At the DFT-PBE level, Zn on the Ga site (Zn(Ga)) in GaAuO2 in P6_3/mmc, #194 (x_Zn = 25%) shows an electronic DOS in a window of about ±0.4 eV centered on the Fermi energy of 0.259 states/eV per atom. At the DFT-r2SCAN level, a neutral Pd vacancy (next to 9 Pd and 3 Pt) in PtPd2 in P-3m1 (24-atom cell) (remark: doubtful) shows an electronic DOS in a window of about ±0.4 eV centered on the Fermi energy of 1.437 states/eV per atom. According to DFT-PBEsol, the (11-20) facet of nickeline (NiAs) (7.3 Å thick layer) has an electronic DOS in a window of about ±0.4 eV centered on the Fermi energy of 0.614 states/eV per atom. At the DFT-PBEsol level, TiNbAlC in P-6m2 (under +0.5% of biaxial strain in the (0001) plane) shows an electronic DOS in a window of about ±0.4 eV centered on the Fermi energy of 0.351 states/eV per atom. At the rSCAN level, Mn on the Cu site (Mn(Cu)) (site 2 of 4) in Cu7Ag2Au3 in P-4m2, #115 (x_Mn = 14.3%) shows an electronic DOS in a window of about ±0.4 eV centered on the Fermi energy of 0.301 states/eV per atom, a spin polarization around the Fermi energy of -18.02 %, a net spin magnetic moment per cell of 4.463 Bohr magnetons and a maximum site-projected spin moment of 4.062 Bohr magnetons. At the r²SCAN+rVV10 level, a neutral Pt interstitial in Pt2S2SeTe in P3m1 (24-atom cell) shows an electronic DOS in a window of about ±0.4 eV centered on the Fermi energy of 0.298 states/eV per atom. At the DFT-PBE level, Ga on the Sn site (Ga(Sn)) in Zr2CSn MAX phase (x_Ga = 25%) shows an electronic DOS in a window of about ±0.4 eV centered on the Fermi energy of 0.356 states/eV per atom. At the RPBE level, PdPt2Ni3Ge2Si in Pm shows an electronic DOS in a window of about ±0.4 eV centered on the Fermi energy of 0.312 states/eV per atom and an energy of mixing ΔE_mix (reference states: Pt3Ni3Ge2Si and Pd3Ni3Ge2Si, both in space group Pm) of -13.38 meV atom⁻¹. At the DFT-r2SCAN level, Br substituting for Se in WVS3Se in P3m1 (1 in 4) shows an electronic DOS in a window of about ±0.4 eV centered on the Fermi energy of 0.294 states/eV per atom. At the DFT-r2SCAN level, a neutral Al vacancy in CoCuAl2 in P4/mmm (32-atom cell) shows an electronic DOS in a window of about ±0.4 eV centered on the Fermi energy of 0.422 states/eV per atom. According to DFT (LDA), a neutral Se-site vacancy (V(Se)) (site 3 of 3) in Cu2SSe in P3m1, #156 (36 atoms/cell) has an electronic DOS in a window of about ±0.4 eV centered on the Fermi energy of 0.334 states/eV per atom. At the DFT-PBEsol level, Ga on the B site (Ga(B)) in CoFeMo4B4 in P4/m, #83 (x_Ga = 25%) shows an electronic DOS in a window of about ±0.4 eV centered on the Fermi energy of 0.704 states/eV per atom, a spin polarization around the Fermi energy of -13.50 %, a net spin magnetic moment per cell of 2.142 Bohr magnetons and a maximum site-projected spin moment of 1.917 Bohr magnetons. According to DFT-PBEsol, Zr5C2N3 in R-3m, #166 has an electronic DOS in a window of about ±0.4 eV centered on the Fermi energy of 0.253 states/eV per atom. According to DFT-PBE, a neutral Ti-site vacancy (V(Ti)) in PtTiZr2Si4 in Pm, #6 (32 atoms/cell) (remark: doubtful: the average over energy may be far from the value at the Fermi level itself, and can even change the other way) has an electronic DOS in a window of about ±0.4 eV centered on the Fermi energy of 0.534 states/eV per atom. According to PBE+D3(BJ), a neutral interstitial Li atom (Li(i)) in SnTi2TaSe8 in P2/m, #10 (24 atoms/cell) has an electronic DOS in a window of about ±0.4 eV centered on the Fermi energy of 0.382 states/eV per atom. According to DFT (LDA), TaNbW2Si8 in P-1 has an electronic DOS in a window of about ±0.4 eV centered on the Fermi energy of 0.244 states/eV per atom. According to GFN1-xTB (tight binding), N on the C site (N(C)) in Si9C in R3m, #160 (1 of 4 replaced) has an electronic DOS in a window of about ±0.4 eV centered on the Fermi energy of 0.122 states/eV per atom. At the r²SCAN+rVV10 level, Cl on the S site (Cl(S)) (site 1 of 6) in ReMo3S6Se2 in Cm, #8 (x_Cl = 8.33%) shows an electronic DOS in a window of about ±0.4 eV centered on the Fermi energy of 0.155 states/eV per atom. According to DFT-PBEsol, N on the S site (N(S)) (next to 2 Mo and 1 Re) in ReMoS2Te2 in Imm2, #44 (1 of 8 replaced) has an electronic DOS in a window of about ±0.4 eV centered on the Fermi energy of 0.426 states/eV per atom. At the DFT-PBE level, S substituting for C in Si4CGe3 in Amm2 (1 in 4) shows an electronic DOS in a window of about ±0.4 eV centered on the Fermi energy of 0.105 states/eV per atom. At the DFT-r2SCAN level, Si2GeSn in P3m1 shows an electronic DOS in a window of about ±0.4 eV centered on the Fermi energy of 0.077 states/eV per atom. According to DFT-PBE, a neutral Nb-on-Y antisite defect (Nb(Y)) in Mo4NbY in F-43m, #216 (24 atoms/cell) has an electronic DOS in a window of about ±0.4 eV centered on the Fermi energy of 0.725 states/eV per atom. At the DFT-PBEsol level, a neutral Hg-on-S antisite defect (Hg(S)) (5-fold site) in HgCuBa2S4 in P4/mmm, #123 (32 atoms/cell) (remark: doubtful) shows an electronic DOS in a window of about ±0.4 eV centered on the Fermi energy of 0.142 states/eV per atom. According to RPBE+D3, Ga on the Be site (Ga(Be)) in BeGeAs2 in R3m, #160 (1 of 7 replaced) has an electronic DOS in a window of about ±0.4 eV centered on the Fermi energy of 0.118 states/eV per atom.